Computed values

We ran r2SCAN+rVV10 on cubic Cu(111) on cubic BAs(111)B (remark: this method failed a lab check: work of separation) and found that its interfacial work of separation is 2.04 J/m2.
When cubic YSb(100) on cubic MgO(100) is calculated with r2SCAN+rVV10 (remark: this method failed a lab check: work of separation), the interfacial work of separation is 0.515 J/m2.
We ran r2SCAN+rVV10 on I41/amd TiO2(112) on I41/a AgTcO4(001) and found that its interfacial work of separation is 1.22 J/m2, its shortest nearest-neighbor distance across the interface is 2.18 Å and its interface dipole potential is 0.944 eV.
We ran r2SCAN+rVV10 on Fm-3m NaCl(100) on Fm-3m YN(100) and found that its interfacial work of separation is 0.324 J/m2, its shortest nearest-neighbor distance across the interface is 2.76 Å and its interface dipole potential is 0.0251 eV.